Computed values

Calculations on tetragonal (P42/nmc) Hf0.75Zr0.25O2:Mg with Mg at a cation-site fraction of 3.12% and compensating V_O at an O-site fraction of 1.56% (stress-free, one quasi-random Hf23Zr8MgO63 cell) with hybrid DFT (HSE06) (remark: not checked against measurements) yield a theoretical bandgap (counting any defect levels) of 5.93 eV.
With r2SCAN+rVV10, we obtain for AlGaSeTe2 monolayer (α-In2Se3 type, Te-Al-Se-Ga-Te bottom to top) (the polar form is the one with its fourfold metal below, lowest form kept from a search in a 2×2 cell, on the polar form's lattice, space group Cm) (remark: not checked against measurements; the polar form is unstable; only roughly relaxed, and may have returned to the polar or another known form) a magnitude of the electrostatic potential step across it of 0.66 V and a distance between the top and bottom atomic planes of 6.90 Å.
Calculations on a Tc-for-Hf substitution in monoclinic HfO2 (P2_1/c) (charge +1, spin 1, about C1 symmetry, nucleus: O with 1 Tc at 1.93 Å and 2 Hf at 2.14 to 2.20 Å, 1.93 Å from the atom with the most spin) with hybrid DFT (HSE06) yield a smallest-magnitude principal value of the ¹⁷O hyperfine tensor of -2.21 MHz, a ¹⁷O HFC principal value A_ii (second largest in magnitude) of 3.40 MHz, a principal component of A(¹⁷O) with the largest absolute value of -15.5 MHz and a core correction A_1c to the ¹⁷O Fermi-contact hyperfine coupling of 4.54 MHz.
With DD-RSH-CAM, we obtain for interstitial Al in rhombohedral Bi2Se3 (R-3m) (remark: a further charge may be stable; a lower state may be missing; this method missed its lab check) a most positive stable charge of 3 e and a lowest stable charge state of 0.00 e.
With HSE06 (partly with r2SCAN force constants) + T-matrix and Boltzmann transport, we obtain for Mg replacing C (Mg_C) in 3C-SiC (neutral, Mg relaxed off the site, like an interstitial beside a vacancy, 1e20 defects/cm³) (remark: the same calculation in r2SCAN missed its lab check; from a small supercell, whose images affect the defect strongly) an average inverse relaxation time for phonon-defect scattering at 2 THz (force-constant change ΔK only) of 0.73 ns⁻¹, an average inverse relaxation time for phonon-defect scattering at 3 THz (force-constant change ΔK only) of 5.1 ns⁻¹, an average inverse relaxation time for phonon-defect scattering at 4 THz (force-constant change ΔK only) of 31 ns⁻¹, an average inverse relaxation time for phonon-defect scattering at 6 THz (force-constant change ΔK only) of 260 ns⁻¹, an average inverse relaxation time for phonon-defect scattering at 8 THz (force-constant change ΔK only) of 200 ns⁻¹ and an average inverse relaxation time for phonon-defect scattering at 12 THz (force-constant change ΔK only) of 210 ns⁻¹.
With transition-state theory on RPBE//r2SCAN+rVV10, we obtain for the reaction N-Si(SiCl3)(NH2)2* + NH3 → N-Si(NH2)3* + SiHCl3 (co-reactant's ligand exchange; following N-H* + Si2Cl6 → N-Si(SiCl3)Cl2* + HCl and then N-Si(SiCl3)Cl2* + NH3 → N-Si(SiCl3)Cl(NH2)* + HCl and then N-Si(SiCl3)Cl(NH2)* + NH3 → N-Si(SiCl3)(NH2)2* + HCl; the grafted Si is bonded to one NH of the surface; SiCl3 = trichlorosilyl) on β-phase Si3N4(0001) at coverages of 6.0 NH2 nm⁻² and 6.0 NH nm⁻² (1.50 nm² cell) (remark: r2SCAN+rVV10 missed its lab check on barriers) a lg(r/s⁻¹) per vacant site for reaction from the gas phase at 100 °C and 1 Torr of -11.0, a lg(r/s⁻¹) per vacant site for reaction from the gas phase at 200 °C and 1 Torr of -8.4, a lg(r/s⁻¹) per vacant site for reaction from the gas phase at 300 °C and 1 Torr of -6.7 and a lg(r/s⁻¹) per vacant site for reaction from the gas phase at 400 °C and 1 Torr of -5.5.
Calculations on a C atom (in a molecule with no bond to the surface; bonded to 3 H and O; 3.7 Å above the adsorbate-free surface's top heavy atom; one of 3 alike) of intact adsorbed Hf(OMe)4 on Ru(0001) with 1 ML of H in fcc sites (coverage 0.99 per nm²) with PBEsol ΔSCF on r2SCAN+rVV10 geometries (remark: its lab check passed, but had no case like this; the hole is probably overscreened in this small cell) yield a C 1s core-level binding energy relative to E_F (calibrated against one experimental peak) of 285.87 eV.
Calculations on Ge_i in Si-rich a-SiN:H with 13 at.% H (charge +2, mean over cells' lowest sites) with DFT (r2SCAN) (remark: the glass is a bond-switching model) yield a net spin magnetization of 0.0 μB.
Calculations on F on O's site in amorphous Ga-Zn oxide (Ga:Zn = 1:2) (charge +1, as a fluoride ion, with F bonded to Ga at 1.95 Å, Zn at 2.12 Å) with DFT (r2SCAN) (remark: a learned potential made the glass) yield a highest harmonic vibrational frequency of the defect atoms (host fixed) of 365 cm-1 and a Bader charge of that F of -0.80 e.
Calculations on Sn(OH)3–OSn(OH)3 + H2O (aqueous Sn–O cleavage, SnO2 cluster model) (6 further explicit waters, in pure water, hydrolysis) with r2SCAN-D4/SMD//B3LYP-D4 (remark: this method missed its lab check; includes the metal's uptake of water; the metal may hold too few waters; forms with a further bridge, which can be much lower, were left out) yield a Gibbs energy of the activated complex for tin–oxygen bond rupture minus that of the isolated reactants at 25 °C of -79.8 kJ mol⁻¹ and a Gibbs free energy of the product complex relative to the separated reactants at 25 °C of -113.1 kJ mol⁻¹.
Calculations on an O atom (bonded to 1 Ga and 2 Zn; 2.96 Å from the defect) at interstitial H (charge -1; as a hydroxyl; nearest metals Zn at 2.6 Å, Zn at 2.6 Å, Zn at 2.6 Å, Ga at 2.6 Å and Zn at 2.8 Å) in amorphous In-Ga-Zn oxide (In:Ga:Zn = 1:3:6) with DFT (r2SCAN) (remark: such values missed their lab check; a learned potential made the glass; it may ionize in a larger cell; metals trap two of the electrons, and in HSE06 such forms are almost never as stable as charge +1; includes a lasting rearrangement of the glass) yield an oxygen-17 quadrupolar coupling C_Q of 4.67 MHz and a quadrupolar asymmetry parameter η_Q of 0.50.
With BEEF-vdW on rev-vdW-DF2 geometries, we obtain for an ordered monolayer of the carboxylic acid C13H10O2 (R-COOH → RCOO* + ½ H2, R = biphenyl-4-yl) on bare NiAl(110) (remark: this kind of calculation missed its lab check) an energetically most favourable coverage on a per-molecule basis, of 3.46 and 4.33 of 4.33 molecules/nm².
Calculations on Ca-doped Σ3 (112)[1-10] symmetric tilt grain boundary in bcc Mo (substituting for Mo 1.4 Å from the boundary plane, one solute atom per 0.73 nm²) with DFT (r2SCAN) (remark: this method missed its lab check) yield an impurity segregation energy with respect to the substitutional position in bulk Mo (negative = attractive) of -0.20 eV.
Calculations on vacant O site near the boundary between non-crystalline La2O3 and non-crystalline HfO2 (4.5 Å into the amorphous La2O3 from interface 2, at a site bonded to 4 La, Fermi level at the VBM of amorphous La2O3, against O2 molecules) with DFT (r2SCAN) (remark: one site in one model; a lower electronic state wasn't relaxed; not checked against measurements) yield a formation energy of the 0 charge state of 6.87 eV.
Calculations on the step Si(NH2)3(NHSi(OH)3) + H2O → Si(NH2)4 + Si(OH)4 in aqueous medium (undissociated molecules at 1 mol/L in pure water, no explicit solvent) with DLPNO-CCSD(T)/CBS//B3LYP-D4 plus ωB97M-V/SMD solvation (remark: checked against only a few measurements) yield a ΔG of reaction (25 °C) of -32.7 kJ mol⁻¹.
With r2SCAN-D4/SMD//B3LYP-D4, we obtain for the cleavage of the Si-P bond of Si(OH)3-PH2 by water in aqueous solution, with phosphorus-doped silicon represented by this cluster (3 further explicit waters, in pure water, associative path) (remark: this method missed its lab check; the change with temperature is unreliable) a per-bond log10 TST rate (rate in s⁻¹) in water alone at T = 80 °C of -0.1 and a per-bond log10 TST rate (rate in s⁻¹) in water alone at T = 160 °C of 0.5.